{"compound": "SiH2I on Ni/Si-terminated NiSi(111) with 2.6 preadsorbed PF3 per nm²", "system": "in-plane cell area 1.16 nm²", "method": "rev-vdW-DF2", "shortest bond from adsorbate Si to surface Si [Å]": 2.37, "shortest bond from adsorbate I to surface Si [Å]": 3.06, "Si-H bond length within the adsorbate [Å]": 1.49, "Si-I bond length within the adsorbate [Å]": 2.50}
{"compound": "SiH2Cl adsorbed on Si-terminated NiSi2(111) precovered with 7.8 CO per nm²", "system": "1.15 nm² cell", "method": "rev-vdW-DF2", "remark": "the surface itself rearranges; the layer rearranges into a lower form than its reference; the layer has a lower arrangement that the search missed; the layer is metastable", "shortest bond from adsorbate Si to surface Si [Å]": 2.33, "Si-H bond length within the adsorbate [Å]": 1.49, "Si-Cl bond length within the adsorbate [Å]": 2.08}
{"compound": "SiH2CH3 on Si-terminated Mo3Si(110) with 17.7 F atoms per nm² preadsorbed", "system": "in-plane cell area 1.35 nm²", "method": "rev-vdW-DF2", "remark": "the surface itself rearranges; the layer rearranges into a higher form than its reference, and a lower one may exist; an adsorbed state may be short-lived", "shortest bond from adsorbate Si to surface Si [Å]": 2.38, "C-H bond length within the adsorbate [Å]": 1.10, "C-Si bond length within the adsorbate [Å]": 1.87, "longest Si-H bond length within the adsorbate [Å]": 1.50}